PBEsol run on orthorhombic UTcC₂ (uranium technetium carbide) in Pnma, substitutional N impurity at the C site (next to 2 Tc and 4 U), 12.5% N finished: average DOS within approximately ±0.4 eV of the Fermi level = 1.207 states/eV per atom
r2SCAN run on Mg5ZnIn2 in C2/m, Pb substituting for In, 1 in 8 finished: average DOS within approximately ±0.4 eV of the Fermi level = 0.358 states/eV per atom